[BLYP] Al3Ga2Sb2As3 (No. 8) (remark: doubtful: it includes the strain energy of another functional's geometry): Al5Sb2As3–Ga5Sb2As3 mixing energy (Cm endmembers as reference) = -10.45 meV/atom